{"formula": "Y5Br8", "sg": "C2/m, No. 12", "xc": "r2SCAN+rVV10", "lightness (L*)": 56, "CIELAB a*": 7, "b* coordinate in CIELAB colour space": 20, "metric chroma C*ab": 21}
{"formula": "CaNi12B6", "sg": "R-3m, No. 166", "xc": "r2SCAN", "lightness (L*)": 79, "CIELAB a*": 1, "b* coordinate in CIELAB colour space": 6, "metric chroma C*ab": 6}
{"formula": "Hf4Ni15Sn", "sg": "P4/mmm", "xc": "r2SCAN", "lightness (L*)": 83, "CIELAB a*": -3, "b* coordinate in CIELAB colour space": 6, "metric chroma C*ab": 7}
{"formula": "TiNb5", "sg": "Cmmm", "xc": "r2SCAN", "lightness (L*)": 78, "CIELAB a*": 3, "b* coordinate in CIELAB colour space": -2, "metric chroma C*ab": 3}
{"formula": "V3PtC", "sg": "Imma", "xc": "r2SCAN", "lightness (L*)": 78, "CIELAB a*": 3, "b* coordinate in CIELAB colour space": -2, "metric chroma C*ab": 4}
{"formula": "ScP (scandium phosphide)", "sg": "P6_3/mmc, No. 194", "xc": "r2SCAN", "lightness (L*)": 70, "CIELAB a*": 1, "b* coordinate in CIELAB colour space": 0.00, "metric chroma C*ab": 1}
{"formula": "Y2Pt4Al3Ge", "sg": "P-4m2, No. 115", "xc": "r2SCAN", "lightness (L*)": 77, "CIELAB a*": 1, "b* coordinate in CIELAB colour space": 6, "metric chroma C*ab": 6}
{"formula": "RuIr5Ga6", "sg": "Immm, No. 71", "xc": "r2SCAN", "lightness (L*)": 74, "CIELAB a*": 1, "b* coordinate in CIELAB colour space": 2, "metric chroma C*ab": 2}